crystal  space group  system  functional  remark  E_saddle,max − E_sub [eV]
Ta (tantalum)  P4₂/mnm  chromium diffusing interstitially  r²SCAN  this method missed its lab check  3.65